DFT results

Mg2Pt3Al (Cmmm), substitutional lithium on the magnesium site (site 3 of 3), substituted fraction x = 1/12 by r²SCAN -> density of electronic states g(E) within roughly 0.4 eV on either side of the Fermi level 0.205 states/eV per atom
HfNbVMoO6 (R3) by GGA-PBEsol (remark: doubtful) -> mean atomic volume 11.2 Å3/atom
TaW4Ir5(110) surface (P4/mmm), 5.9 Å thick layer by GGA-PBEsol -> γ_surf 3.73 J/m^2
BaSiP2O8 (C2/m), Br substituting for O (4-fold site), 1 in 24 by LDA (remark: doubtful: it includes the strain energy of another functional's geometry) -> ΔE_sub 5.25 eV
TiRu6Si5 (Cmmm), (010) surface, 12.4 Å film by r2SCAN+SOC -> electron work function 4.91 eV
Ba2SrMgSi2 (Pmc21) by r²SCAN -> conduction-band effective mass 0.30 mₑ
Ba2Au4AlGe3 (P-4m2) by MS0 -> density of electronic states g(E) within roughly 0.4 eV on either side of the Fermi level 0.442 states/eV per atom
Mg6ZnAl (C2/m), substitutional tin on the zinc site, substituted fraction x = 1/4 by HSE -> density of electronic states g(E) within roughly 0.4 eV on either side of the Fermi level 0.325 states/eV per atom